{"formula": "amorphous In-Ga-Zn oxide (In:Ga:Zn = 3:2:1)", "case": "In atom (bonded to 5 O; to 4 O without the defect; 3.13 Å from the defect) at an O vacancy with one H 2.8 Å away (charge -1; as H on metal; the missing O was bonded to 4 In; the metals nearest to the vacant site are In at 1.7 Å, In at 2.0 Å, In at 2.2 Å, In at 2.4 Å and Ga at 3.4 Å)", "xc": "LAK on r2SCAN geometries", "remark": "such values missed their lab check, which had only other elements; a learned potential made the glass; it may ionize in a larger cell; metals trap two of the electrons, and in HSE06 such forms are almost never as stable as charge +1", "C_Q (e²qQ/h) of ¹¹⁵In [MHz]": -353}